Simulation summary

## Hf3Pt5 [P4/mmm]
r²SCAN results
optical dielectric constant (real part, 633 nm): 7.6
imaginary part of the dielectric function at 633 nm: 8.8

## YSc2Cu4Ge4 [Immm]
r²SCAN results
optical dielectric constant (real part, 633 nm): 9.9
imaginary part of the dielectric function at 633 nm: 21